According to PBE, ScN (space group Fm-3m, #225) (-2% strain applied along the [111] axis) has a density of states N(E) averaged over approximately E_F ± 0.2 eV of 0.028 states/eV per atom.
According to WC, LaAgV2O6 (space group P4/mmm, #123) has a density of states N(E) averaged over approximately E_F ± 0.2 eV of 0.326 states/eV per atom, a spin polarisation near the Fermi level of 37.74 % and a maximum local spin moment of 0.678 Bohr magnetons.
According to PBEsol, CrCuSeTe (space group P3m1, #156) has a density of states N(E) averaged over approximately E_F ± 0.2 eV of 0.269 states/eV per atom, an avg. Fermi velocity v_F of 3.368 10⁵ m/s, a spin polarisation near the Fermi level of 66.37 % and a maximum local spin moment of 2.927 Bohr magnetons.
According to rev-vdW-DF2, Ge2SbGaTe5 (space group P3m1) (at 4 GPa) has a density of states N(E) averaged over approximately E_F ± 0.2 eV of 0.289 states/eV per atom.